First-principles data

At the DFT-r2SCAN level, the (112̄0) face of MnFeNi [P3m1] (slab thickness = 4.9 Å) (remark: doubtful) shows a density of electronic states g(E) within roughly 0.2 eV on either side of the Fermi level of 1.577 states/eV per atom.

At the DFT-PBE level, the (112̄0) face of NbTiN₂ [P3m1] (slab thickness = 4.8 Å) (remark: doubtful) shows a density of electronic states g(E) within roughly 0.2 eV on either side of the Fermi level of 0.292 states/eV per atom.

At the DFT-PBEsol level, the (112̄0) face of ordered Ta₀.₅Nb₀.₅N [P6̄m2] (slab thickness = 8.9 Å) shows a density of electronic states g(E) within roughly 0.2 eV on either side of the Fermi level of 0.375 states/eV per atom.

According to DFT-r2SCAN, the (101̄0) face of RhCo₂ [P3̄m1] (slab thickness = 8.9 Å) has a density of electronic states g(E) within roughly 0.2 eV on either side of the Fermi level of 0.914 states/eV per atom, a spin polarisation near the Fermi level of -33.19 % and a maximum atom-resolved spin moment of 2.132 μ_B.

At the RPBE level, the (100) face of Ta₂Se [P4/nmm] (slab thickness = 8.4 Å) shows a density of electronic states g(E) within roughly 0.2 eV on either side of the Fermi level of 0.944 states/eV per atom.

According to DFT-PBE, B33 ZrNi has a density of electronic states g(E) within roughly 0.2 eV on either side of the Fermi level of 0.699 states/eV per atom and a Fermi velocity averaged over the Fermi surface of 3.110 10⁵ m/s.

According to DFT-PBE, the (0001) face of D019 Mg₀.₂₅Cd₀.₇₅ [P6₃/mmc] (slab thickness = 10.1 Å) (remark: doubtful) has a density of electronic states g(E) within roughly 0.2 eV on either side of the Fermi level of 0.292 states/eV per atom.

According to DFT-PBE, a sheet of 3R-niobium diselenide (4 monolayers) has a density of electronic states g(E) within roughly 0.2 eV on either side of the Fermi level of 0.871 states/eV per atom.

At the DFT-PBEsol level, the (101̄0) face of VMoO₂ [P3̄m1] (slab thickness = 7.1 Å) (remark: doubtful: the cells may differ in a second way, such as a distortion that only some of them made, so their differences needn't come from the stated change) shows a density of electronic states g(E) within roughly 0.2 eV on either side of the Fermi level of 0.662 states/eV per atom.

According to DFT-PBE, the (110) face of V₂FePd [P4/mmm] (slab thickness = 5.7 Å) (remark: doubtful) has a density of electronic states g(E) within roughly 0.2 eV on either side of the Fermi level of 1.145 states/eV per atom.

At the DFT-PBE level, the (110) surface of RePtS2Te2 [Imm2] (5.1 Å film) (remark: doubtful) shows a density of electronic states g(E) within roughly 0.2 eV on either side of the Fermi level of 0.300 states/eV per atom.

According to DFT-PBEsol, a (110) film of CoFe (thickness of about 8 Å, with substitution of the outermost Fe by Al) has a density of electronic states g(E) within roughly 0.2 eV on either side of the Fermi level of 0.649 states/eV per atom, a spin polarisation near the Fermi level of -11.67 % and a maximum atom-resolved spin moment of 2.609 μ_B.

At the DFT-r2SCAN level, Ta₂NbC₃ [P3̄m1] shows a density of electronic states g(E) within roughly 0.2 eV on either side of the Fermi level of 0.288 states/eV per atom.

According to DFT-PBEsol, a (110) film of YAuPb (film thickness ~10 Å) has a density of electronic states g(E) within roughly 0.2 eV on either side of the Fermi level of 0.487 states/eV per atom.

At the DFT-PBE level, the (10-10) surface of ZrTi2N3 [P-3m1] (5.4 Å film) shows a density of electronic states g(E) within roughly 0.2 eV on either side of the Fermi level of 0.543 states/eV per atom.

At the DFT-PBE level, CuAl7 [R-3m] shows a density of electronic states g(E) within roughly 0.2 eV on either side of the Fermi level of 0.373 states/eV per atom.

According to DFT-PBEsol, the (110) face of B2 YIr [Pm3̄m] (slab thickness = 4.8 Å) (remark: doubtful) has a density of electronic states g(E) within roughly 0.2 eV on either side of the Fermi level of 0.405 states/eV per atom.

At the DFT-r2SCAN level, the (100) face of Zr₂Au [I4/mmm] (slab thickness = 8.3 Å) shows a density of electronic states g(E) within roughly 0.2 eV on either side of the Fermi level of 0.947 states/eV per atom.

At the r2SCAN+rVV10 level, the (112̄0) face of Co₃Si₂ [P6̄m2] (slab thickness = 3.8 Å) shows a density of electronic states g(E) within roughly 0.2 eV on either side of the Fermi level of 0.854 states/eV per atom, a spin polarisation near the Fermi level of -28.38 % and a maximum atom-resolved spin moment of 1.381 μ_B.

At the DFT-PBE level, a (0001) film of ordered Mg₀.₇₅Cd₀.₂₅ (thickness of about 10 Å, with substitution of the outermost Cd by Au) (remark: doubtful) shows a density of electronic states g(E) within roughly 0.2 eV on either side of the Fermi level of 0.424 states/eV per atom.

According to DFT-PBE, the (110) surface of rock-salt HfC [Fm-3m] (9.7 Å film) has a density of electronic states g(E) within roughly 0.2 eV on either side of the Fermi level of 0.309 states/eV per atom.

According to DFT-r2SCAN, the (100) face of TaWN₂ [Imm2] (slab thickness = 7.3 Å) has a density of electronic states g(E) within roughly 0.2 eV on either side of the Fermi level of 0.408 states/eV per atom.

At the SCAN level, BeGeAs₂ [R3m] shows a density of electronic states g(E) within roughly 0.2 eV on either side of the Fermi level of 0.032 states/eV per atom.

According to DFT-r2SCAN, the (100) face of MnFe₅ [P2/m] (slab thickness = 4.8 Å) (remark: doubtful) has a density of electronic states g(E) within roughly 0.2 eV on either side of the Fermi level of 0.847 states/eV per atom, a spin polarisation near the Fermi level of -33.39 % and a maximum atom-resolved spin moment of 2.992 μ_B.